Computed values

tetragonal Y2MnNi3Ga4 in P-4m2, No. 115
functional: r2SCAN meta-GGA
near-Fermi-level density of states (DOS, window half-width ≈ 0.4 eV): 0.626 states/eV per atom
spin polarisation near the Fermi level: -1.75 %
largest local magnetic moment (spin contribution): 3.764 μ_B

Ti3InAl2 in P4/mmm, Mo substituting for Ti (next to 8 Al and 4 Ti), 1 in 12
functional: DFT (PBEsol)
near-Fermi-level density of states (DOS, window half-width ≈ 0.4 eV): 0.804 states/eV per atom

Ca6Au5Cu in C2/m
functional: optB88-vdW
near-Fermi-level density of states (DOS, window half-width ≈ 0.4 eV): 0.648 states/eV per atom

IrIn6 in P4/mmm, Ni substituting for Ir, 1 in 4
functional: SG4
near-Fermi-level density of states (DOS, window half-width ≈ 0.4 eV): 0.490 states/eV per atom